Calculations on the reaction Ru(dmbd)(CO)3 → Ru(dmbd)(CO)2* + CO* (Ru(dmbd)(CO)3 = tricarbonyl(2,3-dimethylbutadiene)ruthenium) at a full inhibitor layer of butanal (bound by butanal → C4H7O* + ½ H2; 3.8 per nm²) on clean Ru(0001) (cell footprint 1.57 nm²) with r²SCAN+rVV10 (remark: an unconfirmed saddle; the inhibitors move aside, over an unknown barrier) yield a shorter reacting Ru-C distance at the transition state of 2.11 Å and a longer of the two Ru-C distances involved in the reaction at the transition state of 2.61 Å.